Simulation summary

Compound & System & Method & Remark & Result \\
\hline
the aqueous cleavage of the Si-Br bond of Si(SiH3)3-Br (a cluster model of silicon after a halogen's etch) by HF2⁻ & 4 further explicit waters, etchant at 1 mol/L, associative path & r2SCAN-D4/SMD//B3LYP-D4 & this method missed its lab check; rough, as its top isn't a saddle & Δ‡G at 25 °C (greatest increase from the reactants or any preceding local minimum) 23.2 kJ mol⁻¹; log10 of the reaction rate per bond in 1/s from the Eyring equation at 25 °C with 1 M etchant 8.7 \\
the aqueous cleavage of the Si-O bond of Si(OH)2F-OSiH3 (a cluster model of SiO2) by HF & 6 further explicit waters, etchant at 1 mol/L, associative path & PBE0-D3(BJ)/SMD//B3LYP-D4 & this method missed its lab check & Δ‡G at 25 °C (greatest increase from the reactants or any preceding local minimum) 39.8 kJ mol⁻¹; log10 of the reaction rate per bond in 1/s from the Eyring equation at 25 °C with 1 M etchant 5.8 \\
aqueous cleavage of the Hf-O bond of Hf(OH)3-OZr(OH)3 (a cluster model of doped or mixed HfO2) by acid hydrolysis with H3O⁺ & 1 M etchant, +3 explicit H2O, hydrolytic cleavage & PBE0-D3(BJ)/SMD//B3LYP-D4 & this method missed its lab check; a lower path may exist; the metal has fewer neighbors than in many solids, so may react far more easily than its film; the metal may hold too few waters; ωB97M-V's barriers on metals are below measured ones; forms with a further bridge, which can be much lower, were left out & Δ‡G at 25 °C (greatest increase from the reactants or any preceding local minimum) 57.5 kJ mol⁻¹; log10 of the reaction rate per bond in 1/s from the Eyring equation at 25 °C with 1 M etchant 2.7 \\
aqueous cleavage of the Sc-O bond of Sc(OH)2(H2O)-OSi(OH)3 (a cluster model of a silicate of Sc) by acid hydrolysis with H3O⁺ & 1 M etchant, +3 explicit H2O, hydrolytic cleavage & ωB97M-V/C-PCM//B3LYP-D4 & this method missed its lab check; the metal has fewer neighbors than in many solids, so may react far more easily than its film; the metal may hold too few waters; ωB97M-V's barriers on metals are below measured ones; forms with a further bridge, which can be much lower, were left out & Δ‡G at 25 °C (greatest increase from the reactants or any preceding local minimum) 64.5 kJ mol⁻¹; log10 of the reaction rate per bond in 1/s from the Eyring equation at 25 °C with 1 M etchant 1.5 \\
aqueous-phase Si–F bond cleavage by H2O in a Si(SiH3)3–F cluster representing silicon after halogen etching & associative reaction in pure water with 2 more waters included explicitly & r2SCAN-D4/SMD//B3LYP-D4 & this method missed its lab check & Δ‡G at 25 °C (greatest increase from the reactants or any preceding local minimum) 66.9 kJ mol⁻¹; log10 of the per-bond transition state theory rate in s⁻¹ at 25 °C in pure H2O 1.1 \\
aqueous Si-O bond cleavage of SiF3-OAl(OH)3⁻ (Al silicate cluster model) by OH⁻ & 3 additional explicit H₂O, etchant at 1 mol L⁻¹, alternative pathway (associative) rather than the lowest found & r2SCAN-D4/SMD//B3LYP-D4 & this method missed its lab check; continuum solvation is poor at so high a charge; the metal has fewer neighbors than in many solids, so may react far more easily than its film; the metal may hold too few waters; forms with a further bridge, which can be much lower, were left out & Δ‡G at 25 °C (greatest increase from the reactants or any preceding local minimum) 66.6 kJ mol⁻¹ \\
aqueous oxidation of the Si-H bond of Si-H at a corner of a ten-atom cage cut from silicon and capped with H, as on a (111) face (a cluster model of silicon) by H2O2 with NH3 & 3 additional explicit water molecules, 1 M preassociated etchant, stepwise oxidation & LC-ωPBE-D3(BJ)/SMD//B3LYP-D4 & this method missed its lab check & Δ‡G at 25 °C (greatest increase from the reactants or any preceding local minimum) 142.9 kJ mol⁻¹; log₁₀(k_TST/s⁻¹) per bond (25 °C, [preassociated etchant] = 1 M) -12.2 \\
aqueous cleavage of the Zn-O bond of Zn(OH)(H2O)2-OZn(OH)(H2O)2 (a cluster model of an oxide of In, Ga, Zn or Sn, such as IGZO or ITO) by two HF & reactants plus 3 explicit H2O, preformed etchant complex conc. 1 M, incoming group attaches to the metal first & ωB97M-V/SMD//B3LYP-D4 & this method missed its lab check; the metal has fewer neighbors than in many solids, so may react far more easily than its film; the metal may hold too few waters; ωB97M-V's barriers on metals are below measured ones; forms with a further bridge, which can be much lower, were left out & Δ‡G at 25 °C (greatest increase from the reactants or any preceding local minimum) 37.3 kJ mol⁻¹; log₁₀(k_TST/s⁻¹) per bond (25 °C, [preassociated etchant] = 1 M) 6.3 \\
Si–N bond cleavage in the silicon nitride cluster model Si(NHSiH3)2(NH2)-NH2 by HF with HCl in aqueous solution & associative route in 1 M pre-associated etchant with 3 extra explicit solvent waters & LC-ωPBE-D3(BJ)/SMD//B3LYP-D4 & this method missed its lab check; ωB97M-V's Si-N barriers are far below those from measured etch rates & Δ‡G at 25 °C (greatest increase from the reactants or any preceding local minimum) 58.8 kJ mol⁻¹; log₁₀(k_TST/s⁻¹) per bond (25 °C, [preassociated etchant] = 1 M) 2.5 \\
Si-H bond oxidation by H2SO5 in water (SiGe cluster model Si(GeH3)3-H) & 3 additional explicit water molecules, 1 M preassociated etchant, single-step oxidation & r2SCAN-D4/SMD//B3LYP-D4 & this method missed its lab check; B3LYP-D4 and ωB97M-V disagree, so the saddle may be misplaced & Δ‡G at 25 °C (greatest increase from the reactants or any preceding local minimum) 72.8 kJ mol⁻¹; log₁₀(k_TST/s⁻¹) per bond (25 °C, [preassociated etchant] = 1 M) 0.0 \\
TiF3-NH2 + H3PO4 reaction in water (Ti–N cleavage, cluster model of an oxidized Ti nitride surface) & 1 M etchant, 3 extra explicit solvent waters, competing path to the lowest found, bond from metal to incoming group forms first & ωB97M-V/C-PCM//B3LYP-D4 & this method missed its lab check; the metal has fewer neighbors than in many solids, so may react far more easily than its film; the metal may hold too few waters; ωB97M-V's barriers on metals are below measured ones & Δ‡G at 25 °C (greatest increase from the reactants or any preceding local minimum) 46.4 kJ mol⁻¹ \\
Si–O bond cleavage in Si(OSiH3)(OH)F-OSiH3 (a cluster model of SiO2) by H2PO4⁻ in aqueous solution & extra explicit waters: 3, etchant: 1 M, mechanism: associative & ωB97M-V/SMD//B3LYP-D4 & this method missed its lab check & Δ‡G at 25 °C (greatest increase from the reactants or any preceding local minimum) 39.8 kJ mol⁻¹; log10 of the reaction rate per bond in 1/s from the Eyring equation at 25 °C with 1 M etchant 5.8; log_10 of the per-bond second-order Eyring rate constant (M⁻¹ s⁻¹) at 25 °C in the dilute limit 6.1 \\
water attack on the Si-O bond of the PSG model cluster Si(OH)3-OPO(OH)2, aided by NH3, in aqueous solution, cleaving that bond & extra explicit waters: 3, etchant: 1 M, mechanism: associative & ωB97M-V/SMD//B3LYP-D4 & this method missed its lab check & Δ‡G at 25 °C (greatest increase from the reactants or any preceding local minimum) 50.3 kJ mol⁻¹; log10 of the reaction rate per bond in 1/s from the Eyring equation at 25 °C with 1 M etchant 4.0 \\
the aqueous cleavage of the Si-O bond of Si(OSiH3)3-OSiH3 (a cluster model of SiO2) by F⁻ with NH4⁺ & 3 further explicit waters, etchant at 1 mol/L, its parts already together, associative path & PBE0-D3(BJ)/SMD//B3LYP-D4 & this method missed its lab check & Δ‡G at 25 °C (greatest increase from the reactants or any preceding local minimum) 82.6 kJ mol⁻¹; log₁₀(k_TST/s⁻¹) per bond (25 °C, [preassociated etchant] = 1 M) -1.7 \\
the aqueous cleavage of the Si-N bond of Si(NH2)2(OH)-NHSiH3 (a cluster model of silicon nitride) by HF & 6 further explicit waters, etchant at 1 mol/L, associative path & PBE0-D3(BJ)/SMD//B3LYP-D4 & this method missed its lab check; probably overstates the barrier, as another protonated group would leave first; ωB97M-V's Si-N barriers are far below those from measured etch rates & Δ‡G at 25 °C (greatest increase from the reactants or any preceding local minimum) 41.3 kJ mol⁻¹; log10 of the reaction rate per bond in 1/s from the Eyring equation at 25 °C with 1 M etchant 5.6 \\
cleavage of the Si–N bond in the silicon nitride model cluster Si(OH)3-NHSi(OH)3 by aqueous HF2⁻ in the presence of NH4⁺ & associative route in 1 M pre-associated etchant with 3 extra explicit solvent waters & ωB97M-V/SMD//B3LYP-D4 & this method missed its lab check; ωB97M-V's Si-N barriers are far below those from measured etch rates & Δ‡G at 25 °C (greatest increase from the reactants or any preceding local minimum) 48.7 kJ mol⁻¹; log₁₀(k_TST/s⁻¹) per bond (25 °C, [preassociated etchant] = 1 M) 4.3 \\